First-principles data

crystal	case	method	remark	⁶⁷Zn quadrupolar coupling constant C_Q [MHz]
amorphous Ga-Zn oxide (Ga:Zn = 2:1)	Zn atom (bonded to 4 O; 3.74 Å from the defect) at an O vacancy (charge 0; the missing O was bonded to 2 Ga and 2 Zn; nearest metals Zn at 1.6 Å, Zn at 1.6 Å, Ga at 1.9 Å, Ga at 2.5 Å and Ga at 3.5 Å)	LAK on r2SCAN geometries	such values missed their lab check; a learned potential made the glass	13.7